Simulation summary

Task: estimate the LAK on r²SCAN geometries result for a Ga atom (bonded to 4 O; 3.45 Å from the defect) at interstitial H (charge -1; as a hydroxyl; nearest metals Zn at 2.4 Å, Zn at 2.4 Å, In at 2.5 Å, Ga at 2.6 Å and In at 2.6 Å) in melt-quenched amorphous InGaZnO$_{4}$ (quench rate 270 K/ps) (remark: such values missed their lab check; a learned potential made the glass; metals trap two of the electrons, and in HSE06 such forms are almost never as stable as charge +1).
Answer: ⁷¹Ga NMR quadrupolar coupling parameter C_Q 12.9 MHz